Calculated properties

| crystal | space group | theory | result |
|---|---|---|---|
| YPtAl | P2$_{1}$/m | r²SCAN | Y 4d contribution to N(E$_{F}$) in states per eV per Y atom 0.76; Pt 5d contribution to N(E$_{F}$) in states per eV per Pt atom 0.17; Al 3p contribution to N(E$_{F}$) in states per eV per Al atom 0.45 |
| Y$_{2}$RuGaC | P4/mmm | r²SCAN | Y 4d contribution to N(E$_{F}$) in states per eV per Y atom 0.51; Ru 4d contribution to N(E$_{F}$) in states per eV per Ru atom 0.77; Ga 4s contribution to N(E$_{F}$) in states per eV per Ga atom 0.058; Ga 4p contribution to N(E$_{F}$) in states per eV per Ga atom 0.51; C 2p contribution to N(E$_{F}$) in states per eV per C atom 0.20 |